DFT results

Ba3Sr4 (space group I4/mmm), (101) surface, 9.5 Å film / r²SCAN+D4 / electronic DOS in a window of about ±0.2 eV centered on the Fermi energy: 1.535 states/eV per atom
Nb2W3Mo4(10-10) surface (space group P-3m1), 7.7 Å thick layer / r²SCAN+SOC / electronic DOS in a window of about ±0.2 eV centered on the Fermi energy: 0.772 states/eV per atom
MgMnAu2, (110) film, around 9 Å in thickness / r2SCAN / electronic DOS in a window of about ±0.2 eV centered on the Fermi energy: 0.414 states/eV per atom / spin polarization ratio near the Fermi energy: -20.47 % / largest local magnetic moment (spin contribution): 4.435 μ_B
BaAg2InSe4 (space group I-42m) / HSE06 / electronic DOS in a window of about ±0.2 eV centered on the Fermi energy: 0.288 states/eV per atom
ScAgGe (space group P-6m2), (11-20) surface, 4.3 Å film / optPBE-vdW / electronic DOS in a window of about ±0.2 eV centered on the Fermi energy: 0.711 states/eV per atom
PdNi2Sn4(001) surface (space group C2/m), 5.1 Å thick layer / r2SCAN (remark: doubtful) / electronic DOS in a window of about ±0.2 eV centered on the Fermi energy: 0.594 states/eV per atom
Y2Cu2Ga(010) surface (space group C2/c), 10.8 Å thick layer / r²SCAN+SOC / electronic DOS in a window of about ±0.2 eV centered on the Fermi energy: 0.722 states/eV per atom
CoNi3Si4(110) surface (space group Pmc2_1), 8.5 Å thick layer / BLYP / electronic DOS in a window of about ±0.2 eV centered on the Fermi energy: 0.423 states/eV per atom
InGaAs2 (space group R-3m), (11-20) surface, 7.7 Å film / PBEsol / electronic DOS in a window of about ±0.2 eV centered on the Fermi energy: 0.324 states/eV per atom
MgGa5(110) surface (space group C2/m), 3.7 Å thick layer / HSE06 / electronic DOS in a window of about ±0.2 eV centered on the Fermi energy: 0.361 states/eV per atom
Ti2TaNbN4(100) surface (space group I4/mmm), 4.3 Å thick layer / r2SCAN / electronic DOS in a window of about ±0.2 eV centered on the Fermi energy: 0.620 states/eV per atom
CaMgNi2In4(010) surface (space group Amm2), 8.4 Å thick layer / N12 / electronic DOS in a window of about ±0.2 eV centered on the Fermi energy: 0.580 states/eV per atom
Nb5Se4(110) surface (space group I4/m), 13.9 Å thick layer / PBEsol / electronic DOS in a window of about ±0.2 eV centered on the Fermi energy: 0.521 states/eV per atom
YZnNiGe2(100) surface (space group I-4m2), 4.0 Å thick layer / LDA (remark: doubtful) / electronic DOS in a window of about ±0.2 eV centered on the Fermi energy: 0.424 states/eV per atom
neptunium monosulfide (space group Fm-3m) / PBEsol+D4 / electronic DOS in a window of about ±0.2 eV centered on the Fermi energy: 2.905 states/eV per atom / mean Fermi velocity ⟨vF⟩: 1.161 10⁵ m/s / spin polarization ratio near the Fermi energy: 78.48 % / largest local magnetic moment (spin contribution): 3.174 μ_B [expt.: ordered moment = 0.9 μB (NaCl type, for Np)]
CrPdAs(010) surface (space group Pnma), 7.5 Å thick layer / HSE06 / electronic DOS in a window of about ±0.2 eV centered on the Fermi energy: 0.359 states/eV per atom / spin polarization ratio near the Fermi energy: 12.18 % / largest local magnetic moment (spin contribution): 3.763 μ_B
Fe7Co2 (space group P-3m1), (10-10) surface, 3.4 Å film / LDA / electronic DOS in a window of about ±0.2 eV centered on the Fermi energy: 1.021 states/eV per atom / spin polarization ratio near the Fermi energy: -53.85 % / largest local magnetic moment (spin contribution): 2.784 μ_B
Ti2AlO5(001) surface (space group Cmcm), 19.3 Å thick layer / optPBE-vdW / electronic DOS in a window of about ±0.2 eV centered on the Fermi energy: 0.508 states/eV per atom
PdNiAuIn2 (space group P3m1), (11-20) surface, 4.4 Å film / HSE06 / electronic DOS in a window of about ±0.2 eV centered on the Fermi energy: 0.354 states/eV per atom
Hf3Al2(100) surface (space group P4_2/mnm), 7.5 Å thick layer / PBEsol / electronic DOS in a window of about ±0.2 eV centered on the Fermi energy: 1.098 states/eV per atom
Mg4Pt2GaGe (space group P-6m2) / r²SCAN+rVV10 / electronic DOS in a window of about ±0.2 eV centered on the Fermi energy: 0.148 states/eV per atom
BaSrCuGe (space group R3m), (11-20) surface, 6.5 Å film / EV93 / electronic DOS in a window of about ±0.2 eV centered on the Fermi energy: 0.635 states/eV per atom
KAu3Sn3(010) surface (space group Pmmn), 11.5 Å thick layer / HSE06 / electronic DOS in a window of about ±0.2 eV centered on the Fermi energy: 0.319 states/eV per atom
Ca4Ga2N (space group I41/amd), (101) surface, 9.3 Å film / r2SCAN / electronic DOS in a window of about ±0.2 eV centered on the Fermi energy: 0.369 states/eV per atom
SrMgIn3(100) surface (space group I-4m2), 4.7 Å thick layer / HSE06 (remark: doubtful) / electronic DOS in a window of about ±0.2 eV centered on the Fermi energy: 0.298 states/eV per atom
Nb2MoSe6 (space group C2/m), sheet, 2-layer slab / r²SCAN+D3(BJ) / electronic DOS in a window of about ±0.2 eV centered on the Fermi energy: 0.278 states/eV per atom
CaRuRhC2(100) surface (space group I-4m2), 7.4 Å thick layer / PBEsol / electronic DOS in a window of about ±0.2 eV centered on the Fermi energy: 0.516 states/eV per atom
BaLa2Se3 (space group P-3m1), (10-10) surface, 7.5 Å film / r2SCAN / electronic DOS in a window of about ±0.2 eV centered on the Fermi energy: 0.917 states/eV per atom
Ta2MoMn(110) surface (space group P4/mmm), 8.8 Å thick layer / PBEsol (remark: doubtful) / electronic DOS in a window of about ±0.2 eV centered on the Fermi energy: 0.863 states/eV per atom
RuRh4(001) surface (space group I4/m), 3.8 Å thick layer / r2SCAN / electronic DOS in a window of about ±0.2 eV centered on the Fermi energy: 2.015 states/eV per atom
CaZn2Si2(100) surface (space group I4/mmm), 8.3 Å thick layer / PBEsol (remark: doubtful) / electronic DOS in a window of about ±0.2 eV centered on the Fermi energy: 0.304 states/eV per atom
Ta2Se3 (space group P21/m), (110) surface, 8.9 Å film / PBEsol / electronic DOS in a window of about ±0.2 eV centered on the Fermi energy: 0.467 states/eV per atom